DFT results

We ran DD-r²SCAN on Ge on Al's site next to Hf on Al's site in alpha-Al2O3 in R-3c (in its lowest form at each charge) (remark: not checked against measurements) and found that its P<sub>min</sub> (q = -2, E<sub>F</sub> at VBM), lowest principal value of the elastic dipole tensor P<sub>ij</sub> (P > 0 for expansion) is 17.9 eV, its middle eigenvalue of the elastic dipole tensor, charge state -2, E<sub>F</sub> at the valence band maximum (positive for lattice expansion) is 65.0 eV and its largest eigenvalue of the defect force-dipole tensor at charge -2, with the Fermi level at the valence band edge (positive when the defect expands the lattice) is 65.0 eV.